MoSn2 (P6222), (0001) surface, ending in half a plane of Sn over Sn
functional: DFT (r2SCAN)
vacuum work function: 4.52 eV

monoclinic Ba₄Mg(CN₂)₄F₂ (P2₁/c), (010) surface plane, half a layer of N termination above 2 Ba
functional: DFT (r2SCAN)
filled surface-state level above Ev: 0.29 eV
bulk CBM minus lowest unoccupied surface-state energy: 0.42 eV
mean tensile surface stress (τ11 + τ22)/2: 0.2 N/m

U2PtC2 (I4/mmm), (001) surface, ending in half a plane of Pt over U
functional: DFT (r2SCAN)
site-projected magnetic moment of the outermost U atoms: 1.50 μB

monoclinic PdSe₂O₅ (C2/c), (100) surface plane, Se termination above 2 O, from the bulk band edges
functional: r²SCAN+rVV10
IP: 5.46 eV

wurtzite GaN (P63mc), W on Ga's site
functional: r²SCAN with HSE06 band edges
remark: further charges may be stable
PL FWHM (300 K, electron capture, initial charge +3): 0.51 eV

cubic praseodymium monoarsenide (PrAs) (Fm3̄m), (111) surface plane, half a layer of Pr termination above As
functional: r²SCAN+rVV10
vacuum work function: 1.84 eV

orthorhombic EuMgPb (Pnma), (100) surface plane, Eu termination above Mg
functional: DFT (r2SCAN)
site-projected magnetic moment of the outermost Eu atoms: 6.96 μB

K2RuCl6 (C2/m), (11-1) surface, ending in KCl2 over Cl
functional: r²SCAN+rVV10
mean tensile surface stress (τ11 + τ22)/2: 0.1 N/m

AgBiCr2O8 (I-4), Ag vacancy
functional: hybrid DFT (HSE06)
remark: further charges may be stable; By its imaginary polar vibration the perfect crystal would distort at 0 K, and these numbers are for the undistorted form
ε(-/+) − Ev: 0.64 eV
Ec − ε(-/+): 1.90 eV

PbCl2-type barium difluoride, (011) surface plane, F termination above F and Ba
functional: DFT (r2SCAN)
filled surface-state level above Ev: 0.31 eV
mean tensile surface stress (τ11 + τ22)/2: -0.2 N/m

rutile titanium(IV) oxide, germanium–vacancy pair moving on the titanium sublattice, charge state -4
functional: RPA+ on HSE06's orbitals
remark: this method missed its lab check
migration energy Em parallel to [0 0 1]: 1.78 eV

monoclinic ordered Y₃PSe₁.₅S₀.₅ (C2/m), (100) surface plane, Y termination above SeS
functional: DFT (r2SCAN)
vacuum work function: 2.24 eV

CdZn4O5 (I-4m2), O vacancy, site 4f at 0 0.5 0.06
functional: r²SCAN with HSE06 band edges
remark: further charges may be stable
number of unpaired electrons (q = +2): 0.00
number of unpaired electrons (q = +1): 1
number of unpaired electrons (q = 0): 0.00

Sr2SnS5 (P21212), (041) surface, ending in S (out of SnS5) over Sr4S3, 2 S, SnS4 (out of SnS5) and Sn
functional: DFT (r2SCAN)
filled surface-state level above Ev: 0.96 eV
mean tensile surface stress (τ11 + τ22)/2: 0.6 N/m

Mo₂GaC MAX phase (P6₃/mmc)
functional: DFT (r2SCAN)
closest Mo–C contact distance: 2.11 Å
closest Mo–Ga contact distance: 2.75 Å

monoclinic Ta₃O₆N (Cm), vacant oxygen site (VO), 2a site at (0.97, 0, 0.57)
functional: DD-RSH-CAM
remark: further charges may be stable; By its imaginary polar vibration the perfect crystal would distort at 0 K, and these numbers are for the undistorted form
ε(+/2+) − Ev: 4.20 eV
Ec − ε(+/2+): 0.01 eV
ε(0/+) − Ev: 4.21 eV
Ec − ε(0/+): 0.00 eV

monoclinic ordered K₁.₅Na₀.₅ThO₃ (C2/c), substitutional nitrogen impurity at the oxygen site (NO), frac. coords [0.15, 0.27, 0.65], Wyckoff symbol 8f
functional: hybrid DFT (HSE06)
ε(0/+) − Ev: 1.18 eV
Ec − ε(0/+): 4.08 eV
ε(-/0) − Ev: 2.53 eV
Ec − ε(-/0): 2.73 eV

NiP2O6 (C2/c), (110) surface, ending in half a plane of Ni over Ni and O
functional: r²SCAN+U
surface energy γ: 0.83 J/m2

tetragonal AgCu₂PS₄ (I4̄2m), (101) surface plane, half a layer of Ag termination above S, from the bulk band edges
functional: DFT (r2SCAN)
EA: 3.36 eV

orthorhombic La₃AlO₆ (Cmc2₁), substitutional magnesium impurity at the lanthanum site (MgLa), crystallographic site 8b, atomic coordinates (0.19, 0.39, 0.04)
functional: r²SCAN with HSE06 band edges
remark: further charges may be stable
zero-phonon line energy E_ZPL for capture of an electron by the defect with charge 0: 4.63 eV
lattice relaxation energy for electron capture by the 0 charge state: 1.66 eV
average vibrational quantum for electron capture by a centre of charge 0: 54 meV
lower bound on the Huang–Rhys factor S for electron capture in charge state 0: 30.7
classical NMP barrier (e⁻ capture, initial charge state 0): 1.32 eV
luminescence band maximum for radiative capture of an electron by the defect with charge 0: 2.97 eV

LaIr3 (R-3m), (0001) surface, ending in half a plane of Ir over La
functional: DFT (r2SCAN)
surface energy γ: 1.71 J/m2

tetragonal Ca₈Sb₅Te (I4̄), (301) surface plane, CaSbTe termination above 2 Ca
functional: r²SCAN+rVV10
vacuum work function: 4.21 eV

monoclinic La₅Ir₂ (C2/c), (100) surface plane, La termination above Ir
functional: DFT (r2SCAN)
vacuum work function: 2.54 eV

orthorhombic Ba₂WO₅ (Pnma), (101) surface plane, 2 O termination above Ba
functional: DFT (r2SCAN)
filled surface-state level above Ev: 0.16 eV
mean tensile surface stress (τ11 + τ22)/2: 0.0 N/m

InAl3As4 (P-43m), Mg on Al's site, in the growth that favours it most
functional: r²SCAN with HSE06 band edges
E_form at the VBM (q = 0): 1.12 eV
E_form at the VBM (q = -1): 1.25 eV

FePd₁₋ₓNiₓ (x = 0.75) (P4/mmm), chemically disordered alloy
functional: DFT (r2SCAN)
atomic volume: 11.8 Å³ per atom

monoclinic Ba₄Fe₃Se₁₀ (P2₁/c), (001) surface plane, Se termination above Ba, from the bulk band edges
functional: r²SCAN+rVV10
EA: 3.06 eV

L21 YPd₂In
functional: DFT (r2SCAN)
heat of formation: -0.87 eV atom⁻¹

rhombohedral Gd₂SBr₂ (R3̄m)
functional: r²SCAN+rVV10
closest Gd–S contact distance: 2.73 Å
closest Gd–Br contact distance: 2.94 Å

orthorhombic Sr₄Ir (Cmce)
functional: r²SCAN+rVV10
heat of formation: -0.12 eV atom⁻¹

orthorhombic Na₂Li₂B₂O₅ (Cmcm), (001) surface plane, half a layer of NaO termination above B, from the bulk band edges
functional: DFT (r2SCAN)
IP: 4.79 eV

tetragonal Tm₃Al₂ (P4₂/mnm), (100) surface plane, half a layer of Tm termination above 2 Al
functional: DFT (r2SCAN)
mean tensile surface stress (τ11 + τ22)/2: 0.7 N/m